Simulation summary

NbCo7 (Fm-3m) | r2SCAN meta-GGA | lattice constant a: 7.169 Å
Rh₃Bi₂S₂ (#166), neutral V_Bi center (6-fold site), cell size N_atoms = 28 | rev-vdW-DF2 | density of states within about 0.4 eV of the Fermi level: 0.574 states/eV per atom